Task: estimate the r²SCAN result for Mg5RhAu6 in Immm.
Answer: bulk modulus 107 GPa

Task: estimate the r²SCAN result for SnInAg4 in F-43m.
Answer: bulk modulus 79 GPa

Task: estimate the r²SCAN result for InNi2Nd2 in P4/mbm.
Answer: bulk modulus 77 GPa

Q: What does r²SCAN give for NiMnYP2 in I-4m2?
A: The bulk modulus is 108 GPa.

Q: What does r²SCAN+rVV10 give for CsFe2Se3 in Cmcm?
A: The bulk modulus is 20 GPa.

Task: estimate the r²SCAN result for IrRh3La2Si4 in P-4m2.
Answer: bulk modulus 136 GPa

Task: estimate the r²SCAN+rVV10 result for PbCsBrCl2 in P4/mbm.
Answer: bulk modulus 24 GPa

Q: What does r²SCAN give for Ga4Ba3O9 in P-1?
A: The bulk modulus is 77 GPa.

Task: estimate the r²SCAN result for In4ZnLa in P2_1/m.
Answer: bulk modulus 57 GPa

Q: What does r²SCAN give for PtCuBa3O6 in C2/c?
A: The bulk modulus is 99 GPa.

Q: What does r²SCAN give for Ca2NiAuN in P4/mmm?
A: The bulk modulus is 84 GPa.

Task: estimate the r²SCAN+rVV10 result for MnSrGe in P4/nmm.
Answer: bulk modulus 49 GPa